Computed values

Task: estimate the DFT (PBE) result for SnIr₂La₅ in #140.
Answer: volume 29 A^3/atom

Task: estimate the an optimally tuned hybrid with spin-orbit coupling result for Li₂Rb₂SiO₄ in #2.
Answer: calculated VBM–CBM gap 7.5 eV